trigonal K3 O5 Re1 in P3₁21; r2SCAN meta-GGA; mean Bader charge (K) 0.87 e; mean Bader charge (Re) 2.98 e; mean Bader charge (O) -1.12 e